Simulation summary

| compound | symmetry | system | method | remark | result |
|---|---|---|---|---|---|
| AgCrTiS4 | P2/m | Ni substituting for Cr, 1 in 4 | PBEsol+DMFT | - | max. long-lived d moment (PM state) 3.035 μ_B; largest unscreened (instantaneous) d-shell local moment 3.273 μ_B |
| K2MgCoH6 (11-20) surface | P-3m1 | 11.5 Å slab | DFT (r2SCAN) | - | work function φ 2.58 eV |
| KMnCl3 | P-1 | neutral Mn vacancy, 30-atom cell | r2SCAN+rVV10 | - | total magnetic moment per cell 3 μ_B; largest local magnetic moment (spin contribution) 4.404 μ_B |
| GaAl6PAs6 | R3m | - | DD-PBE0 | - | computed widest band gap in the vicinity of the Fermi level 1.935 eV; computed HOMO-LUMO gap 1.935 eV |
| ScNbCo2 (110) surface | P4/mmm | 6.4 Å slab | DFT (PBEsol) | - | computed E_gap 0.00 eV |
| ScTa4Fe5 (110) surface | P4/mmm | 8.6 Å slab | DFT (r2SCAN) | doubtful | work function φ 4.54 eV |
| BaAu (100) surface | Pnma | 4.1 Å slab | hybrid DFT (HSE06) | doubtful: it includes the strain energy of another functional's geometry | specific surface energy 0.53 J/m² |
| ordered Mg0.5Zn0.5Se (110) surface | I-42d | 4.1 Å slab | hybrid DFT (HSE06) | - | computed E_gap 3.76 eV |
| Cu8GaSiGe | Imm2 | - | DFT (PBEsol) | - | heat of formation -0.05 eV atom⁻¹ |
| Ta2NbV3Ge4 | Amm2 | - | DFT (r2SCAN) | - | average distance d_avg from V to the 6 nearest atoms 2.588 angstrom |
| ZrSnO4 | I41md | - | r2SCAN+rVV10 | doubtful: it includes the strain energy of another functional's geometry | heat of formation -2.88 eV atom⁻¹ |
| MgYCuP2 (11-20) surface | P3m1 | 8.0 Å slab | DFT (PBEsol) | - | conduction band minimum below the vacuum level 3.24 eV |
| Fe7Rh | Im-3m | Fe_{Rh}× center, Rh-rich environment, 32 atoms per supercell | OFR2 | doubtful: it includes the strain energy of another functional's geometry | energy of formation 0.44 eV |
| TlO3Cl | R3m | (11-20) surface, 11.9 Å film | HSEsol | - | computed lowest direct band-gap energy E_dir 5.593 eV |
| KLiCd3O4 | Cm | Hg substituting for Cd (site 2 of 3), 11.1% Hg | HLE16 | - | computed widest band gap in the vicinity of the Fermi level 2.002 eV; computed HOMO-LUMO gap 2.002 eV |
| Rb2TeAt6 (101) surface | I4/m | 13.5 Å slab | HSEsol | - | computed lowest direct band-gap energy E_dir 1.834 eV |
| In2Al2NP3 | Pmm2 | As_{P} center (site 1 of 2), 1/12 substitution | hybrid DFT (HSE06) | doubtful: it includes the strain energy of another functional's geometry | substitution energy E_sub 0.25 eV |
| AgGa2Se4 | I-4 | - | DFT (PBEsol) | - | electronic density of states near the Fermi level (within about 0.4 eV) 0.625 states/eV per atom |
| In3Se2S | C2/m | I substituting for S, 1 in 6 | r2SCAN+D3(BJ) | - | lattice parameter a 11.98 angstrom; b lattice parameter 4.113 angstrom; unit-cell edge length c 13.35 angstrom; average distance from the impurity site to the 3 nearest atoms 3.079 angstrom; relative change in mean atomic volume -1.064 % |
| NiWO4 (001) surface | P21/c | 10.0 Å slab | DFT (PBEsol) | - | specific surface energy 0.99 J/m² |
| Zr4CoAg (101) surface | P4/mcc | 8.3 Å slab | HISS | - | computed E_gap 0.00 eV |
| Ba8Ir4Al3Ga | R3m | - | hybrid DFT (HSE06) | - | electronic density of states near the Fermi level (within about 0.4 eV) 0.786 states/eV per atom; formation energy referenced to the R3m phases of Ba2IrAl and Ba2IrGa -0.484 meV atom⁻¹ |
| MnCo4Al5 (110) surface | P4/mmm | 6.0 Å slab | DFT (r2SCAN) | - | electronic density of states near the Fermi level (within about 0.2 eV) 0.442 states/eV per atom; spin polarization near EF -23.02 %; largest local magnetic moment (spin contribution) 3.839 μ_B |
| Co2Pd2Ni5 | C2/m | - | BLYP | - | net magnetization 0.82 μ_B/atom |